Simulation summary

Calculations on Li2Mn2(SO4)3 (C2/c) with r²SCAN+U yield an energy above hull of 13 meV/atom and a density of 2.97 g/cm³.
Calculations on Cs2ReIBr5 (I4mm) with r²SCAN+rVV10 yield an electron density of states mass of 3.2 m_e, an effective density of conduction states at 300 K of 1.4e+20 per cm³, a distance to the next conduction band of its spin of 0.04 eV, a hole mass of 3.0 m_e, a hole density of states mass of 5.1 m_e and an effective density of valence states at 300 K of 2.9e+20 per cm³.
Calculations on Ag3VS4 (C2/c) with r2SCAN meta-GGA yield a mean electron mass of 1.10 electron masses.
With r²SCAN+rVV10, we obtain for InCrSe3 (P21/m) a mean Bader basin volume (In) of 17.9 Å³, a mean Bader basin volume (Cr) of 10.9 Å³ and a mean Bader basin volume (Se) of 29.0 Å³.